{"formula": "RhPdGa₂", "sg": "C2/m", "xc": "r2SCAN", "Rh 4d PDOS at E_F (states/eV/Rh atom)": 0.49, "Pd 4d PDOS at E_F (states/eV/Pd atom)": 0.23, "Ga 4s PDOS at E_F (states/eV/Ga atom)": 0.058, "Ga 4p PDOS at E_F (states/eV/Ga atom)": 0.21}
{"formula": "LaAsTe", "sg": "P4/nmm", "xc": "r2SCAN+rVV10", "La 5d PDOS at E_F (states/eV/La atom)": 0.068, "La 4f PDOS at E_F (states/eV/La atom)": 0.043, "As 4s PDOS at E_F (states/eV/As atom)": 0.026, "As 4p PDOS at E_F (states/eV/As atom)": 0.36, "Te 5s PDOS at E_F (states/eV/Te atom)": 0.006, "Te 5p PDOS at E_F (states/eV/Te atom)": 0.31}
{"formula": "MnRh6Zn5", "sg": "Cmmm", "xc": "r2SCAN", "Mn 3d PDOS at E_F (states/eV/Mn atom)": 0.60, "Rh 4d PDOS at E_F (states/eV/Rh atom)": 0.78, "Zn 3d PDOS at E_F (states/eV/Zn atom)": 0.022}
{"formula": "Zr₃CuC", "sg": "Cmcm", "xc": "r2SCAN", "Zr 4d PDOS at E_F (states/eV/Zr atom)": 0.63, "Cu 3d PDOS at E_F (states/eV/Cu atom)": 0.11, "C 2p PDOS at E_F (states/eV/C atom)": 0.069}
{"formula": "Ti₄SnSb", "sg": "I4mm", "xc": "r2SCAN", "Ti 3d PDOS at E_F (states/eV/Ti atom)": 0.72, "Sn 5s PDOS at E_F (states/eV/Sn atom)": 0.003, "Sn 5p PDOS at E_F (states/eV/Sn atom)": 0.086, "Sb 5s PDOS at E_F (states/eV/Sb atom)": 0.003, "Sb 5p PDOS at E_F (states/eV/Sb atom)": 0.066}
{"formula": "Li2PaI8", "sg": "C2/m", "xc": "r2SCAN+rVV10", "Pa 6d PDOS at E_F (states/eV/Pa atom)": 0.001, "Pa 5f PDOS at E_F (states/eV/Pa atom)": 0.94, "I 5p PDOS at E_F (states/eV/I atom)": 0.077}
{"formula": "Sc5ZnGa4", "sg": "P4/mmm", "xc": "r2SCAN", "Sc 3d PDOS at E_F (states/eV/Sc atom)": 0.74, "Zn 3d PDOS at E_F (states/eV/Zn atom)": 0.018, "Ga 4s PDOS at E_F (states/eV/Ga atom)": 0.025, "Ga 4p PDOS at E_F (states/eV/Ga atom)": 0.14}
{"formula": "NbCoIrAl", "sg": "F4̄3m", "xc": "r2SCAN", "Nb 4d PDOS at E_F (states/eV/Nb atom)": 0.10, "Co 3d PDOS at E_F (states/eV/Co atom)": 0.048, "Ir 5d PDOS at E_F (states/eV/Ir atom)": 0.022, "Al 3p PDOS at E_F (states/eV/Al atom)": 0.019}
{"formula": "LaMgCu₂Ge₂", "sg": "P3̄m1", "xc": "r2SCAN", "La 5d PDOS at E_F (states/eV/La atom)": 0.60, "La 4f PDOS at E_F (states/eV/La atom)": 0.10, "Cu 3d PDOS at E_F (states/eV/Cu atom)": 0.14, "Ge 4s PDOS at E_F (states/eV/Ge atom)": 0.017, "Ge 4p PDOS at E_F (states/eV/Ge atom)": 0.52}
{"formula": "BaMg₂GeSi", "sg": "I4mm", "xc": "r2SCAN", "Ba 5d PDOS at E_F (states/eV/Ba atom)": 0.25, "Ge 4s PDOS at E_F (states/eV/Ge atom)": 0.019, "Ge 4p PDOS at E_F (states/eV/Ge atom)": 0.19, "Si 3p PDOS at E_F (states/eV/Si atom)": 0.18}
{"formula": "BaSr₃Mg₄", "sg": "P4/mmm", "xc": "r2SCAN", "Ba 5d PDOS at E_F (states/eV/Ba atom)": 1.05, "Sr 4d PDOS at E_F (states/eV/Sr atom)": 1.02}
{"formula": "NiInZrSe₃", "sg": "P2₁/m", "xc": "r2SCAN", "Ni 3d PDOS at E_F (states/eV/Ni atom)": 1.31, "In 5s PDOS at E_F (states/eV/In atom)": 0.11, "In 5p PDOS at E_F (states/eV/In atom)": 0.050, "Zr 4d PDOS at E_F (states/eV/Zr atom)": 0.25, "Se 4p PDOS at E_F (states/eV/Se atom)": 0.22}
{"formula": "CaIr2GaP", "sg": "P4/nmm", "xc": "r2SCAN", "Ca 3d PDOS at E_F (states/eV/Ca atom)": 0.27, "Ir 5d PDOS at E_F (states/eV/Ir atom)": 0.38, "Ga 4s PDOS at E_F (states/eV/Ga atom)": 0.046, "Ga 4p PDOS at E_F (states/eV/Ga atom)": 0.43, "P 3p PDOS at E_F (states/eV/P atom)": 0.24}
{"formula": "Ca₂LaMg", "sg": "P4mm", "xc": "r2SCAN", "Ca 3d PDOS at E_F (states/eV/Ca atom)": 0.52, "La 5d PDOS at E_F (states/eV/La atom)": 1.25, "La 4f PDOS at E_F (states/eV/La atom)": 0.11}
{"formula": "PtVTe₄", "sg": "C2/m", "xc": "r2SCAN+rVV10", "Pt 5d PDOS at E_F (states/eV/Pt atom)": 0.093, "V 3d PDOS at E_F (states/eV/V atom)": 0.76, "Te 5s PDOS at E_F (states/eV/Te atom)": 0.005, "Te 5p PDOS at E_F (states/eV/Te atom)": 0.34}
{"formula": "TiTaMo", "sg": "P3m1", "xc": "r2SCAN", "Ti 3d PDOS at E_F (states/eV/Ti atom)": 1.15, "Ta 5d PDOS at E_F (states/eV/Ta atom)": 0.87, "Mo 4d PDOS at E_F (states/eV/Mo atom)": 0.48}